rhombohedral Ga3SnB4O12 in #155 by r2SCAN → principal EFG component Vzz at the Ga site -1.11 ×10²¹ V/m², asymmetry parameter of the electric field gradient at Ga 0.03, magnitude of the Ga quadrupole coupling constant 4.59 MHz, highest pure quadrupole resonance frequency of gallium 2.29 MHz, principal EFG component Vzz at the Sn site -4.20 ×10²¹ V/m², asymmetry parameter of the electric field gradient at Sn 0.00
tetragonal RhLaCa2Ba in #123 by r2SCAN → principal EFG component Vzz at the Rh site 13.7 ×10²¹ V/m², asymmetry parameter of the electric field gradient at Rh 0.00